DFT results

Task: estimate the r²SCAN result for LaMo2Ga2C in P4/mmm (on the lattice of LaMo2Si2C).
Answer: mean nearest-neighbour distance 2.318 Å and mean bond length between the Ga site and its 5 nearest neighbours 2.575 Å

Q: What does r²SCAN give for trigonal KNaAu2Te2 in P-3m1 (on the lattice of KNaAg2Te2)?
A: The mean nearest-neighbour distance is 3.000 Å and the mean bond length between the Au site and its 3 nearest neighbours is 2.761 Å.

Q: What does r²SCAN give for rhombohedral Y2SeH4 in R-3m (on the lattice of Y2SH4)?
A: The mean nearest-neighbour distance is 2.259 Å and the mean bond length between the Se site and its 14 nearest neighbours is 2.938 Å.

Q: What does HSE06 give for tetragonal CsRb2TcO4 in I-4 (remark: doubtful: two programs disagree under PBEsol)?
A: The mean nearest-neighbour distance is 2.203 Å and the mean bond length between the Tc site and its 4 nearest neighbours is 1.799 Å.

Q: What does r²SCAN give for rhombohedral RbCd4P2As in R-3m (+1.5% biaxial strain in the (0001) plane, other dimensions held)?
A: The mean nearest-neighbour distance is 2.743 Å, the shortest center-to-vertex distance in the P coordination polyhedron is 2.579 Å and the maximum first-shell bond length around phosphorus is 2.619 Å.

Task: estimate the GGA-PBEsol result for Al5Ge3 in P1 (on the lattice of Si5Ge3).
Answer: mean nearest-neighbour distance 2.806 Å and mean bond length between the Al site and its 4 nearest neighbours 2.857 Å

Q: What does r²SCAN give for tetragonal LaTiRh2Zn in I-4m2 (on the lattice of LaTiPt2Zn)?
A: The mean nearest-neighbour distance is 2.706 Å and the mean bond length between the Rh site and its 5 nearest neighbours is 2.628 Å.

Q: What does r²SCAN give for rhombohedral Sc2GeSb in R-3m (on the lattice of Sc2SnSb)?
A: The mean nearest-neighbour distance is 2.903 Å and the mean bond length between the Ge site and its 6 nearest neighbours is 2.854 Å.